{"formula": "In2AsP", "sg": "I-42d, tetragonal", "xc": "r²SCAN+rVV10", "pressure dependence ∂ν_i/∂P of the highest-frequency vibration [cm-1/GPa]": 6.9, "Gruneisen parameter of the highest phonon mode": 1.40, "minimum of −∂ln ω_i/∂ln V over modes with ω_i ≥ 50 cm-1": -1.9, "bulk modulus (K) [GPa]": 65}
{"formula": "trimanganese carbide", "sg": "Pnma, orthorhombic", "xc": "r²SCAN", "pressure dependence ∂ν_i/∂P of the highest-frequency vibration [cm-1/GPa]": 5.0, "Gruneisen parameter of the highest phonon mode": 0.97, "minimum of −∂ln ω_i/∂ln V over modes with ω_i ≥ 50 cm-1": 0.19, "bulk modulus (K) [GPa]": 112}
{"formula": "α-selenium dioxide", "xc": "r²SCAN+rVV10", "pressure dependence ∂ν_i/∂P of the highest-frequency vibration [cm-1/GPa]": -1.4, "Gruneisen parameter of the highest phonon mode": -0.04, "minimum of −∂ln ω_i/∂ln V over modes with ω_i ≥ 50 cm-1": -0.26, "bulk modulus (K) [GPa]": 29}
{"formula": "Ag(AsF6)F", "sg": "Pnma, orthorhombic", "xc": "r²SCAN", "pressure dependence ∂ν_i/∂P of the highest-frequency vibration [cm-1/GPa]": 5.4, "Gruneisen parameter of the highest phonon mode": 0.18, "minimum of −∂ln ω_i/∂ln V over modes with ω_i ≥ 50 cm-1": -2.4, "bulk modulus (K) [GPa]": 25}